Simulation summary

Crystal & System & Method & Remark & Energy barrier for the back reaction from the adsorbed product complex [eV] \\
\hline
β-Si3N4(0001) with a mixed termination of 6.0 NH2 nm⁻² and 6.0 NH nm⁻² & etch step (*N)2(*NH)Ge(NH2) + HCl(g) → (*N)2(*NH)GeCl + NH3(g) (HCl replacing NH2; Ge in place of the reacting Si atom), lateral cell size: 1.50 nm² & HSE06-D3(BJ)//r2SCAN+rVV10 with a ωB97M-V cluster correction & r2SCAN+rVV10 missed its lab check on barriers; a higher saddle may lie on the way; the saddle covers only a later part of the step; the saddle covers only part of the step & 1.25 \\